Calculated properties

Task: estimate the DFT (PBEsol) result for trigonal barium strontium zinc arsenide (BaSrZnAs2) [P3m1, no. 156].
Answer: lowest Γ-point phonon frequency excluding acoustic modes (imaginary reported as negative) 58.71 cm-1

Task: estimate the EAM (force field) result for monoclinic CoAgCu intermetallic [P2_1/m, no. 11].
Answer: lowest Γ-point phonon frequency excluding acoustic modes (imaginary reported as negative) 69.74 cm-1

Task: estimate the DFT-LDA result for CdHgAsI [R3m].
Answer: lowest Γ-point phonon frequency excluding acoustic modes (imaginary reported as negative) 24.36 cm-1

Q: What does PET-OMat-S (machine-learned potential) give for orthorhombic ordered PtGe0.5Si0.5 [Pmc2_1, no. 26]?
A: The lowest Γ-point phonon frequency excluding acoustic modes (imaginary reported as negative) is -32.36 cm-1.

Q: What does SevenNet-0 (machine-learned potential) give for Ni2Cu3Al5 [P4/mmm] (remark: doubtful: it relaxed to a cell whose proportions differ from the given one's by over 8%)?
A: The lowest Γ-point phonon frequency excluding acoustic modes (imaginary reported as negative) is 34.09 cm-1.

Task: estimate the PET-OMat-S (machine-learned potential) result for monoclinic Ni3In2Bi2 intermetallic [C2/m, no. 12].
Answer: lowest Γ-point phonon frequency excluding acoustic modes (imaginary reported as negative) 72.77 cm-1

Q: What does DFT (PBE) give for rhombohedral MoSiC2 [R3m, no. 160]?
A: The lowest Γ-point phonon frequency excluding acoustic modes (imaginary reported as negative) is 139.0 cm-1.

Task: estimate the PET-MAD-S 1.6+D3(BJ) (machine-learned potential) result for monoclinic ordered In0.5Ga0.5S0.5Se0.5 [Cm, no. 8].
Answer: lowest Γ-point phonon frequency excluding acoustic modes (imaginary reported as negative) 46.81 cm-1

Task: estimate the MACE-MPA-0 (machine-learned potential) result for hexagonal RbPb2AsBr2 [P-6m2, no. 187].
Answer: lowest Γ-point phonon frequency excluding acoustic modes (imaginary reported as negative) 32.34 cm-1

Task: estimate the MACE-MPA-0 (machine-learned potential) result for Ga3PAsSb [P3m1].
Answer: lowest Γ-point phonon frequency excluding acoustic modes (imaginary reported as negative) 46.35 cm-1

Task: estimate the SevenNet-0 (machine-learned potential) result for trigonal BaTaSbO6 [P312, no. 149].
Answer: lowest Γ-point phonon frequency excluding acoustic modes (imaginary reported as negative) 84.69 cm-1

Q: What does PET-OMat-S+D3(BJ) (machine-learned potential) give for Sn2SSe3 [Cm]?
A: The lowest Γ-point phonon frequency excluding acoustic modes (imaginary reported as negative) is 65.76 cm-1.

Task: estimate the PET-OMat-S (machine-learned potential) result for orthorhombic iridium platinum silicide (IrPtSi2) [Pmc2_1, no. 26].
Answer: lowest Γ-point phonon frequency excluding acoustic modes (imaginary reported as negative) 51.05 cm-1

Task: estimate the PET-MAD-S 1.6 (machine-learned potential) result for orthorhombic ordered NbAs0.5P0.5 [Imm2, no. 44].
Answer: lowest Γ-point phonon frequency excluding acoustic modes (imaginary reported as negative) 157.4 cm-1

Task: estimate the DFT (PBEsol) result for monoclinic ruthenium nickel silicide (RuNiSi2) [P2_1, no. 4].
Answer: lowest Γ-point phonon frequency excluding acoustic modes (imaginary reported as negative) 144.6 cm-1

Task: estimate the SevenNet-0 (machine-learned potential) result for orthorhombic RhCo intermetallic [Pmmn, no. 59].
Answer: lowest Γ-point phonon frequency excluding acoustic modes (imaginary reported as negative) 89.22 cm-1

Q: What does DFT (PBEsol) give for tetragonal silver titanium sulfide (Ag4TiS4) [I-42m, no. 121]?
A: The lowest Γ-point phonon frequency excluding acoustic modes (imaginary reported as negative) is 16.63 cm-1, the ⟨ε∞⟩ is 8.193 and the isotropically averaged refractive index n(λ → ∞) is 2.862.

Task: estimate the SevenNet-l3i5 (machine-learned potential) result for hexagonal TaNbCP [P-6m2, no. 187].
Answer: lowest Γ-point phonon frequency excluding acoustic modes (imaginary reported as negative) -100.2 cm-1

Q: What does rev-vdW-DF2 give for rhombohedral BiSbSe3 [R3m, no. 160]?
A: The lowest Γ-point phonon frequency excluding acoustic modes (imaginary reported as negative) is 47.36 cm-1.

Q: What does PBE+D3(BJ) give for monoclinic hafnium zirconium sulfide (Hf2ZrS6) [C2/m, no. 12]?
A: The lowest Γ-point phonon frequency excluding acoustic modes (imaginary reported as negative) is 55.79 cm-1.

Task: estimate the MACE-MPA-0 (machine-learned potential) result for CsErSe4 [P4/nbm] (remark: not the ground state).
Answer: lowest Γ-point phonon frequency excluding acoustic modes (imaginary reported as negative) 39.93 cm-1

Task: estimate the PBE+D3(BJ) result for rhombohedral LaYGeI2 [R3m, no. 160].
Answer: lowest Γ-point phonon frequency excluding acoustic modes (imaginary reported as negative) 56.46 cm-1

Q: What does DFT (PBE) give for trigonal In2AlP2As [P3m1, no. 156]?
A: The lowest Γ-point phonon frequency excluding acoustic modes (imaginary reported as negative) is 43.77 cm-1.

Q: What does EAM (force field) give for orthorhombic PtAgCu2 intermetallic [Pmm2, no. 25]?
A: The lowest Γ-point phonon frequency excluding acoustic modes (imaginary reported as negative) is 78.54 cm-1.

Q: What does DFT (PBEsol) give for In2Ga3As4Sb [R3m]?
A: The lowest Γ-point phonon frequency excluding acoustic modes (imaginary reported as negative) is 31.77 cm-1.

Task: estimate the PET-MAD-S 1.6 (machine-learned potential) result for orthorhombic ordered W0.5Mo0.5Ge0.5Si1.5 [Amm2, no. 38].
Answer: lowest Γ-point phonon frequency excluding acoustic modes (imaginary reported as negative) 183.3 cm-1

Q: What does PET-OMAD-S (machine-learned potential) give for hexagonal Cs2GeCS [P-6m2, no. 187]?
A: The lowest Γ-point phonon frequency excluding acoustic modes (imaginary reported as negative) is 23.44 cm-1.

Task: estimate the EAM (force field) result for rhombohedral NiCu2Al4 intermetallic [R3m, no. 160].
Answer: lowest Γ-point phonon frequency excluding acoustic modes (imaginary reported as negative) 52.36 cm-1

Q: What does DFT (PBEsol) give for tetragonal MnFePdNi intermetallic [P4mm, no. 99]?
A: The lowest Γ-point phonon frequency excluding acoustic modes (imaginary reported as negative) is 119.1 cm-1.

Q: What does PET-MAD-S 1.6+D3(BJ) (machine-learned potential) give for monoclinic Hf4PtS8Se2 [Cm, no. 8]?
A: The lowest Γ-point phonon frequency excluding acoustic modes (imaginary reported as negative) is 40.00 cm-1.

Q: What does DFT (PBE) give for hexagonal TiSiC2 [P6_3mc, no. 186]?
A: The lowest Γ-point phonon frequency excluding acoustic modes (imaginary reported as negative) is 81.77 cm-1.

Task: estimate the DFT-LDA result for tetragonal CaZrAl2Pb2 intermetallic [I4mm, no. 107].
Answer: lowest Γ-point phonon frequency excluding acoustic modes (imaginary reported as negative) 51.93 cm-1